Q: What does DFT (PBEsol) give for a free-standing 0.41 nm thick (111) film of CoAl (space group Pm-3m) (5 atomic layers, both faces Al-terminated, 300 K, current along [1-21]) (remark: not checked against measurements)?
A: The G_ball/W is 5.41 G₀/nm, the Sharvin conductance per unit cross section G_Sh/A is 1.03 ×10¹⁵ S/m², the ballistic conductance per area normalized to the bulk value is 2.30 and the σ/σ_bulk (same constant τ) is 1.28.

Task: estimate the PBEsol on rescaled r2SCAN geometries result for a freestanding 2.95 nm (110) film of ruthenium monoaluminide (RuAl) (space group Pm-3m, cubic) (thickness 14 ML, temperature 300 K, current direction [001]) (remark: not checked against measurements; functionals differ widely on its moments).
Answer: G_ball/W 45.6 G₀/nm, Sharvin conductance per unit cross section G_Sh/A 1.20 ×10¹⁵ S/m², ballistic conductance per area normalized to the bulk value 0.937 and σ/σ_bulk (same constant τ) 0.795

Task: estimate the RPBE on rescaled r2SCAN geometries result for a free-standing 0.49 nm thick (100) film of Ni2Si (space group Pnma) (12 atomic layers, both faces Ni-terminated and cut 0.63 Å above the next Ni layer, 300 K, current along [001]) (remark: not checked against measurements).
Answer: ballistic conductance per unit width for a Fermi level shift of -0.2 eV 5.19 G₀/nm, ballistic conductance per unit width for a Fermi level shift of -0.1 eV 4.30 G₀/nm, ballistic conductance per unit width for a Fermi level shift of +0.1 eV 4.16 G₀/nm and ballistic conductance per unit width for a Fermi level shift of +0.2 eV 4.16 G₀/nm

Q: What does PBEsol on rescaled r2SCAN geometries give for a free-standing 1.13 nm thick (110) film of MoSi2 (space group I4/mmm) (5 atomic layers, 300 K, current along [1-1-1]) (remark: not checked against measurements)?
A: The ballistic conductance per unit width for a Fermi level shift of -0.2 eV is 5.90 G₀/nm, the ballistic conductance per unit width for a Fermi level shift of -0.1 eV is 5.69 G₀/nm, the ballistic conductance per unit width for a Fermi level shift of +0.1 eV is 5.95 G₀/nm and the ballistic conductance per unit width for a Fermi level shift of +0.2 eV is 6.42 G₀/nm.